Within DFT (PBEsol), In2ScAlO6 (P-6m2) is found to have a volume of 11.9 Å³/atom.